Calculated properties

Calculations on Ni2In-type SrF2 (P63/mmc) with HSE06 yield a magnetization M of 0.00 μB per atom. Calculations on Ni3Cu (R-3m) with r2SCAN yield a magnetization M of 0.44 μB per atom. Calculations on RuV2O6 (P21) with r2SCAN yield a magnetization M of 0.00 μB per atom. Calculations on RbScF4 (P4/mbm) with r²SCAN+rVV10 yield a magnetization M of 0.00 μB per atom. Calculations on Mg3CdS4 (P63mc) with HSE06 yield a magnetization M of 0.00 μB per atom. Calculations on Cs2Rb7I9 (Fmmm) with PBE yield a magnetization M of 0.00 μB per atom. With r2SCAN, we obtain for NiS (P42/m) a magnetization M of 0.00 μB per atom. Calculations on rock-salt RbH with HSE06 yield a magnetization M of 0.00 μB per atom.